Calculated properties

Compound & Case & Theory & a-axis length [Å] & Unit-cell edge length b [Å] & Average nearest-neighbour interatomic distance [Å] & Thickness between the outermost atoms [Å] \\
\hline
TiIrO4 & (110) film, about 9 Å thick ({100} on the underlying tetragonal axes) & DFT-PBEsol & 5.484 & 5.484 & 1.871 & 9.029 \\